DFT-PBEsol gives SrSnF4 (R-3m, rhombohedral) a hole mass (harmonic mean over directions) of 3.161 m_e. DFT-PBEsol gives Pb2ZrTiO6 (I4/m) (+2% biaxial strain in the (110) plane) a hole mass (harmonic mean over directions) of 0.468 m_e, an energy relative to the unstrained cell of 10.16 meV/atom and a mean in-plane stress, positive in tension of 6.303 GPa. DFT-PBE predicts that B4 magnesia (+5.4% shear deformation between [1-100] and [0001]) has a hole mass (harmonic mean over directions) of 1.036 m_e, an energy relative to the unstrained cell of 6.487 meV/atom and a shear stress of 3.162 GPa. DFT-r2SCAN predicts that CdMnSSe (Cm) (remark: doubtful) has a hole mass (harmonic mean over directions) of 1.125 m_e. DFT-r2SCAN gives Sb6C5O5 (Cm, monoclinic) (remark: doubtful) a hole mass (harmonic mean over directions) of 0.541 m_e. r²SCAN+D3(BJ) predicts that GaB5N6 (P-62m, hexagonal) has a hole mass (harmonic mean over directions) of 0.952 m_e. DFT-PBE predicts that ordered Mg0.5Zn0.5HfO3 (R3, rhombohedral) (remark: doubtful) has a hole mass (harmonic mean over directions) of 2.101 m_e. GLLB-SC predicts that Mg2PBr (P-6m2) (+3% shear strain between [1-100] and [11-20]) (remark: doubtful) has a hole mass (harmonic mean over directions) of 1.054 m_e. DFT-PBE gives ScPb2TaO6 (P4/mmm, tetragonal) (remark: doubtful) a hole mass (harmonic mean over directions) of 0.513 m_e. DFT (LDA) gives titania (P3221, trigonal) (ε_biax = +0.75% in the (0001) plane) a hole mass (harmonic mean over directions) of 1.978 m_e. Measurements on unstrained TiO2 (anatase, I41/amd) find a hole mass of 0.8 m_e. PW91 predicts that PbGeSi2O8 (C2, monoclinic) (remark: doubtful) has a hole mass (harmonic mean over directions) of 4.467 m_e. DFT (LDA) gives Al2Zr2O7 (C2/m, monoclinic) (under 4 GPa pressure) a hole mass (harmonic mean over directions) of 1.591 m_e. DFT-PBE gives GeHf5N8 (I-4) a hole mass (harmonic mean over directions) of 1.676 m_e. optB86b-vdW gives ordered Al0.5Ga0.5N (P3m1, trigonal) (under uniaxial strain of -1.5% in the [1-100] direction) a hole mass (harmonic mean over directions) of 0.593 m_e, an energy relative to the unstrained cell of 2.382 meV/atom and a uniaxial stress, positive in tension of -4.520 GPa. DFT-PBEsol gives a sheet of PbSe a hole mass (harmonic mean over directions) of 0.115 m_e. DFT (LDA) predicts that a free-standing 2D crystal of germanium monosulfide (isotropic in-plane strain of +2.4%) has a hole mass (harmonic mean over directions) of 0.631 m_e. DFT-PBEsol gives Cs2PdF6 (Fm-3m, cubic) (with the lattice vectors of Rb2PdF6) a hole mass (harmonic mean over directions) of 3.396 m_e. DFT-r2SCAN predicts that PbSrZr2O6 (Pmm2, orthorhombic) (remark: doubtful) has a hole mass (harmonic mean over directions) of 1.909 m_e. DFT-PBEsol predicts that PbTi2SnO6 (P4/mmm, tetragonal) has a hole mass (harmonic mean over directions) of 0.387 m_e. DFT-PBEsol predicts that CdZnPbGeO6 (R3, rhombohedral) (remark: doubtful) has a hole mass (harmonic mean over directions) of 2.523 m_e. DFT-PBEsol gives hafnium orthosilicate (Cmmm, orthorhombic) a hole mass (harmonic mean over directions) of 1.690 m_e. DFT (LDA) predicts that Pb2SnTiO6 (P4/mmm) has a hole mass (harmonic mean over directions) of 0.469 m_e. DFT (LDA) gives cubic LaAlO3 (Pm-3m) (remark: doubtful) a hole mass (harmonic mean over directions) of 0.881 m_e. DFT-PBEsol predicts that ordered In0.5Ga0.25Al0.25N (P3m1, trigonal) has a hole mass (harmonic mean over directions) of 0.267 m_e.